Calculated properties

We ran PBE0-D3(BJ) on gaseous In(tfac)3 (tfac: trifluoroacetylacetonato) and found that its shortest In–O bond distance between the central atom and a ligand is 2.134 Å, its max. In-O bond length (central atom to ligand) is 2.137 Å, its IAO atomic charge at the In center is 1.38 e and its net Bader charge on the In center is 2.10 e.
We ran PBE0-D3(BJ) on gaseous In(thd)3 (thd: 2,2,6,6-tetramethyl-3,5-heptanedionato) and found that its shortest In–O bond distance between the central atom and a ligand is 2.123 Å, its max. In-O bond length (central atom to ligand) is 2.144 Å, its IAO atomic charge at the In center is 1.35 e and its net Bader charge on the In center is 2.09 e.
When gaseous In(OEt)3⁻ (doublet, anion of: triethoxoindium) is calculated with ωB97X-D3(BJ), the distance from the In centre to the nearest ligand O atom is 2.070 Å, the longest In(center)–O(ligand) distance is 2.082 Å, the smallest angle between two In–O bonds at the same In atom is 101 ° and the largest ∠O–In–O is 107 °.
When gaseous InO(OH)⁻ (doublet, anion of: hydroxooxoindium) is calculated with ωB97X-D3(BJ), the distance from the In centre to the nearest ligand O atom is 1.966 Å, the longest In(center)–O(ligand) distance is 2.103 Å and the O–In–O interatomic angle is 114 °.